DFT results

hydroxylated monoclinic HfO2(001), with 7.6 bridging OH per nm², then modified (OH replaced by F: 0.9 per nm²), recoil ejection of Hf from the surface, kick along the outward normal to the Hf atom, which has 5 Hf-O and 1 Hf-F bonds to the surface and lies 1.75 Å below the highest atom, 1.06 nm² cell at 0 K
functional: PBEsol on r2SCAN geometries
remark: not checked against measurements
frozen-geometry removal energy E_rem of neutral Hf: 24.94 eV